Calculated properties

[r²SCAN+rVV10] r-boron monosulfide: minimum optical phonon frequency ω_min at the Γ point (imaginary modes negative) = 211.0 1/cm, lattice thermal conductivity at 300 K, averaged over x, y and z = 146.2 W/mK, lattice thermal conductivity κ_⊥ (normal to c) at 300 K = 216.5 W/mK, lattice thermal conductivity κ_L along c at 300 K = 5.451 W/mK, average κ_L at 300 K (isotopically pure) = 162.3 W/mK
[LC-ωPBE] cadmium hafnium tin oxide (Cd2HfSnO6) (#146), biaxial ε_∥ = +1.5%, (0001) plane: computed energy gap = 8.93 eV
[GGA-PBEsol] ordered TaW0.5Mo0.5P2 (#38): ΔH_f = -0.83 eV/atom
[HISS] vanadium gold carbide (V2AuC) (#160): density of states N(E) averaged over approximately E_F ± 0.2 eV = 0.256 states/eV per atom, mean carrier speed at the Fermi energy = 5.785 10⁵ m/s
[WC] SrMg4Sc (F-43m): Poisson's ratio ν_H in the Hill approximation = 0.260, isotropic aggregate V_P = 5.143 km s⁻¹, speed of sound (shear waves, polycrystal) = 2.929 km s⁻¹, Debye temperature derived from elastic moduli = 326.1 K
[LC-ωPBE] cadmium mercury zinc sulfide (Cd2Hg3ZnS6) (#8): computed energy gap = 6.11 eV
[GGA-PBEsol] titanium molybdenum carbide (TiMoC) (#157): density of states N(E) averaged over approximately E_F ± 0.2 eV = 0.641 states/eV per atom, G_Hill = 129.1 GPa, Young's modulus (Voigt–Reuss–Hill average) = 331.7 GPa, elastic tensor component C11 = 435.2 GPa, elastic tensor component C12 = 167.7 GPa, elastic tensor component C13 = 169.7 GPa
[HSE] In-Sc-Os compound In3Sc2Os (#123): density of states N(E) averaged over approximately E_F ± 0.2 eV = 0.353 states/eV per atom
[HSE] MnAg2AuS4 (I-42m), +0.5% biaxial strain in the (001) plane: computed energy gap = 0.00 eV
[r²SCAN+rVV10] ordered Ba0.5Sr0.5NbO3 (#225), P = 10 GPa: computed energy gap = 0.00 eV
[r²SCAN] Ti-In compound Ti3In (#123): ρλ perpendicular to the c-axis = 11.07 10⁻¹⁶ Ω m², ρλ along the c-axis = 20.16 10⁻¹⁶ Ω m²
[r²SCAN] Sr6AsN (#12): cell volume per atom = 40.0 Å^3/atom
[optB88-vdW] Mg3Sc3Au2 (P-62m): ΔH_f = -0.49 eV/atom
[PET-OMat-S (machine-learned potential)] magnesium cadmium mercury sulfide (MgCdHgS3) (#156) (remark: doubtful): lattice thermal conductivity at 300 K, averaged over x, y and z = 3.438 W/mK, lattice thermal conductivity κ_⊥ (normal to c) at 300 K = 4.427 W/mK, lattice thermal conductivity κ_L along c at 300 K = 1.460 W/mK, average κ_L at 300 K (isotopically pure) = 3.515 W/mK
[PET-OMat-S (machine-learned potential)] V-Al-Zn compound V2AlZn5 (#21): cell volume per atom = 14.7 Å^3/atom
[r²SCAN+D3(BJ)-ATM] ZnIn6SiN8 (#111) (remark: doubtful: the gap is so narrow that the bands may be inverted): harmonic average of the effective mass of holes over crystal directions = 0.126 m0